Simulation summary

Ba$_{2}$NF (R$\bar{3}$m, no. 166) (under an applied pressure of 8 GPa) was studied in GW (G0W0 from PBE), where its theoretical E$_{gap}$ equals 1.50 eV.
Within r2SCAN, TiAuIn$_{2}$ (P4/mmm, no. 123) is found to have a unit-cell parameter a of 4.324 angstrom, a c of 4.093 angstrom, a theoretical density of 10.29 g/cm3, a mean nearest-neighbour distance of 2.977 angstrom, a distance from titanium to the closest atom in its first coordination shell of 2.977 angstrom and a maximum first-shell Ti–neighbour separation r$_{max}$ of 3.058 angstrom.
Within r2SCAN, NaRa$_{2}$O$_{6}$Br (Fm$\bar{3}$m, no. 225) (ε$_{biax}$ = -1% in the (001) plane) (remark: without LO-TO splitting) is found to have an ω$_{max}$(Γ) of 631 cm^-1.
Within r2SCAN, HfNi$_{6}$Ge (P$\bar{6}$m2, no. 187) is found to have a phonon-limited basal-plane resistivity at 300 K of 54.59 μΩ·cm, a c-axis electron-phonon resistivity at 300 K of 15.22 μΩ·cm, an e-ph coupling constant of 0.205 and an electron MFP at 300 K of 6.390 nm.
Within r2SCAN, ordered GaAs$_{0.25}$Sb$_{0.75}$ (I$\bar{4}$2m, no. 121) is found to have an average volume per atom of 27.2 Å³/atom.
Within MACE-MPA-0 (machine-learned potential), GeSi$_{8}$C (R3m, no. 160) (under an applied pressure of 8 GPa) (remark: without LO-TO splitting) is found to have an ω$_{max}$(Γ) of 680 cm^-1.
CaMg$_{2}$CdO$_{4}$ (Cmmm, no. 65) (ε$_{biax}$ = +1.5% in the (001) plane) was studied in PBEsol, where its mean high-frequency relative permittivity equals 4.136 and its mean long-wavelength refractive index equals 2.034.
Within PBE0, NiPdAg$_{2}$O$_{4}$ (P2/m, no. 10) (ε$_{biax}$ = +2% in the (001) plane) is found to have a theoretical smallest valence-to-conduction band gap at the same k-point of 2.893 eV, an E$_{strain}$ of 6.061 meV per atom and an average of the two in-plane principal stresses (tension taken as positive) of 3.881 GPa.